First-principles data

Formula, Space group, Functional, "Share of the positive part of the expansion at 300 K that modes with a negative Grüneisen parameter cancel, by r2SCAN [%]", Mean linear thermal expansion at 300 K in the full quasi-harmonic approximation by r2SCAN [10⁻⁶/K]
orthorhombic O4SbSc, No. 65, r²SCAN, 11, 4.2